DFT results

According to r²SCAN, C14 Be2Re has a shear modulus of 192 GPa and a Young's modulus of 460 GPa. At the r²SCAN+rVV10 level, Na2GeS3 in P21/c shows a shear modulus of 13 GPa and a Young's modulus of 33 GPa. At the r²SCAN+U level, NbCuO3F in P-1 shows a shear modulus of 51 GPa and a Young's modulus of 132 GPa. According to r²SCAN+rVV10, Pd2Se3 in Pbcn has a shear modulus of 27 GPa and a Young's modulus of 75 GPa.